First-principles data

According to r2SCAN, monoclinic Cs2HfCl4Br2 [C2/m] (biaxially strained by +1% in the (100) plane) has a lattice parameter a of 12.87 Å, a b of 7.505 Å, a unit-cell parameter c of 6.251 Å, a density of 4.101 g cm⁻³, a mean nearest-neighbour (NN) spacing of 2.769 Å and a minimum first-shell distance around Br of 2.626 Å.